Within r2SCAN+rVV10, LiAlGe5 in C2 is found to have a bulk elastic modulus of 62 GPa. Within DFT-r2SCAN, LaY2Pt3Sb3 in P3m1 is found to have a density of 9.43 g/cc, an energy relative to the most stable decomposition products of 17 meV per atom and a cohesion energy of 5.43 eV/atom.